First-principles data

chalcopyrite AgGaS2 (I-42d, no. 122), P on the Ag site (P_Ag), 1 in 10
functional: WC
remark: doubtful: it includes the strain energy of another functional's geometry
energy of substitution: 2.41 eV

TiTaMo2 (P4/mmm), Nb substituting for Ta, 1 in 8
functional: mBEEF
remark: doubtful: it includes the strain energy of another functional's geometry
energy of substitution: 0.09 eV

orthorhombic La2CoO4, N on the O site (N_O) (6-fold site), 1 in 16
functional: hybrid DFT (HSE06)
energy of substitution: 4.30 eV

Cu2InBi2Se2O4 (I4/mmm, no. 139), Fe on the Bi site (Fe_Bi), 1 in 8
functional: hybrid DFT (HSE06)
remark: doubtful: it includes the strain energy of another functional's geometry
energy of substitution: -0.12 eV